hybrid DFT (HSE06) gives VTi<sub>3</sub>HfN<sub>5</sub> (Cm, No. 8) a density of electronic states g(E) within roughly 0.4 eV on either side of the Fermi level of 0.266 states/eV per atom. hybrid DFT (HSE06) gives W<sub>3</sub>NbSe<sub>7</sub>Te (P3m1, No. 156) a density of electronic states g(E) within roughly 0.4 eV on either side of the Fermi level of 0.221 states/eV per atom. DFT-PBEsol predicts that Zn<sub>2</sub>Ni<sub>3</sub>Zr (P-3m1, No. 164) has a density of electronic states g(E) within roughly 0.4 eV on either side of the Fermi level of 0.641 states/eV per atom, a shear modulus (VRH average) of 23.97 GPa, a VRH Young's modulus of 68.54 GPa, an elastic constant C<sub>11</sub> of 247.3 GPa, an elastic constant C<sub>12</sub> of 127.5 GPa and an elastic constant C<sub>13</sub> of 122.6 GPa. HSE06+D3(BJ) gives a substitutional Se impurity at the O site (Se<sub>O</sub>) in CdI2-type NiO<sub>2</sub> (1 out of 18) a theoretical largest eigenvalue gap in the neighborhood of the Fermi level of 1.399 eV and a theoretical gap between the highest occupied and lowest unoccupied levels of 1.399 eV. DFT (r2SCAN) gives the (010) surface of PbCdSn2Te4 (C2/m) (4.4 Å film) an average distance from each atom to its closest neighbor of 2.918 Å, a geometric slab thickness excluding atomic radii of 3.009 Å and a min. internuclear distance of 2.864 Å. DFT-PBEsol gives a substitutional Br impurity at the Cl site (Br<sub>Cl</sub>) in Ag<sub>2</sub>ClF<sub>2</sub> (Fddd, No. 70) (1 out of 6) a density of electronic states g(E) within roughly 0.4 eV on either side of the Fermi level of 0.519 states/eV per atom. DFT (r2SCAN) predicts that Ga<sub>2</sub>CuPtSr (Cmme, No. 67) has a length of lattice vector a of 6.245 Å, a unit-cell edge length b of 6.256 Å and a lattice constant c of 9.901 Å. r²SCAN+rVV10 gives a neutral vacant S site (Va<sub>S</sub>) (site 4 of 4) in ordered PtSSe<sub>0.75</sub>Te<sub>0.25</sub> (P3m1, No. 156) (pure-element reservoirs, 36-atom supercell) an E<sub>f</sub> of 2.1 eV. rev-vdW-DF2 predicts that PdBaP (P-6m2, No. 187) (remark: doubtful) has a density of electronic states g(E) within roughly 0.4 eV on either side of the Fermi level of 0.712 states/eV per atom. DFT-PBEsol predicts that the (110) surface of rock-salt ZrN (Fm-3m) (9.7 Å film) has a density of electronic states g(E) within roughly 0.2 eV on either side of the Fermi level of 0.362 states/eV per atom. hybrid DFT (HSE06) predicts that LiNaTe (100) (P4/nmm, No. 129) (t<sub>film</sub> = 13.4 Å) has a γ<sub>surf</sub> of 0.4 J/m2. MACE-MPA-0 (machine-learned potential) gives Al<sub>2</sub>Rh<sub>6</sub>B (Fm-3m, No. 225) a v<sub>L</sub> (polycrystal) of 5.850 km/s, a polycrystalline transverse sound velocity of 2.898 km/s and a Debye temperature Θ<sub>D</sub> from the average sound velocity of 405.8 K.